Calculated properties

Formula  Space group  Theory  Result
Zn₂LiCsBr₆  P1, No. 1  r²SCAN  ion-clamped dielectric constant (r²SCAN) 3.14
Ga₆Mn₆Sc  Amm2, No. 38  r²SCAN  volume per atom 15 Å3/atom
cotunnite-type CaCl2  Pnma  a fit to the RPA's screening (on r2SCAN's bands)  inverse screening length 1.35 Å⁻¹
TlI₇  P4/mbm, No. 127  r2SCAN+rVV10  mass density 5.60 g/cm^3; E_coh 1.72 eV atom⁻¹